At the MACE-MPA-0 (machine-learned potential) level, SrCuO$_{6}$I (P-31c, trigonal) shows a Voigt–Reuss–Hill shear modulus of 34.16 GPa, a Hill-averaged Young's modulus of 89.54 GPa, a highest phonon frequency at q = 0 for the cell used in the calculation of 626.2 cm-1, a relative energy E$_{rel}$ (reference: P312 ordering) of -2.938 meV per atom, a Poisson's ratio (Voigt–Reuss–Hill average) of 0.310 and a longitudinal acoustic velocity (polycrystalline average) of 5.066 km/s.

At the rVV10 level, VMo$_{3}$SSe$_{7}$ (P3m1, trigonal) shows an E$_{form}$ of -0.65 eV/atom.

According to MACE-MPA-0 (machine-learned potential), Mg3HfTi2Ni6 (Cmmm) has an E$_{form}$ of -0.35 eV/atom.

According to DFT-r2SCAN, MgPb3S3Se (R3m) has an E$_{form}$ of -0.86 eV/atom.

According to TM, SrPtAu$_{4}$ (P-6m2, hexagonal) (using the SrPtCu$_{4}$ cell parameters) has a calculated VBM–CBM gap of 0.00 eV.

At the DFT-r2SCAN level, Zr$_{2}$CrWTa$_{4}$C$_{8}$ (P-1, triclinic) ((001) plane strained biaxially by +3%, remaining dimensions unchanged) shows a mean nearest-neighbour distance of 2.216 Å, a minimum first-shell distance around Ta of 2.164 Å and a maximum distance from Ta to its first-shell neighbors of 2.344 Å.

At the DFT-HSE06 level, MnAgF6 (R-3) shows a largest on-site spin moment of 2.893 μ_B.

According to HSE06+D3, chlorogermane (Cmc2$_{1}$, orthorhombic) (ε$_{biax}$ = -2% in the (001) plane) (remark: doubtful) has a hole effective mass m$_{h}$* harmonically averaged over directions of 1.594 m0.

At the PET-OMat-S (machine-learned potential) level, Ti$_{2}$CoAl$_{5}$ (C2/m, monoclinic) shows a B$_{0}$ of 105 GPa.

At the OFR2 level, ZrSnSi$_{6}$C$_{4}$Ge$_{4}$ (Amm2, orthorhombic) shows a mean density of states in a window of roughly ±0.4 eV centred on E$_{F}$ of 0.261 states/eV per atom.

At the TASK level, CsErS2 (P63/mmc) (remark: not the ground state) shows a largest on-site spin moment of 2.867 μ_B.

At the DFT-r2SCAN level, SrSn$_{2}$NiF$_{8}$ (P2/m, monoclinic) (using the SrCo$_{2}$NiF$_{8}$ cell parameters) shows a hole effective mass m$_{h}$* harmonically averaged over directions of 1.192 m0 and a largest on-site spin moment of 1.712 μ_B.